| Crystal | Space group | Theory | Result |
|---|---|---|---|
| cubic AlMgKF6 | F-43m, cubic | GGA-PBE | mass density 2.91 g/cm³; signed distance to the hull of all other phases (positive above) 20 meV/atom; cohesive energy of the solid 4.80 eV atom⁻¹ |
| tetragonal MgGd2Si2 | P4/mbm, tetragonal | GGA-PBE | mass density 5.88 g/cm³; signed distance to the hull of all other phases (positive above) -57 meV/atom; cohesive energy of the solid 4.30 eV atom⁻¹; density of states at the Fermi energy 0.34 per eV per atom |